Ni₄Ru₈V₃Ti (I4/mmm) / vdW-DF2 (remark: doubtful: it includes the strain energy of another functional's geometry) / energy of mixing ΔE_mix (reference states: VRu₂Ni and TiRu₂Ni, both in space group P4/mmm): -1.169 meV/atom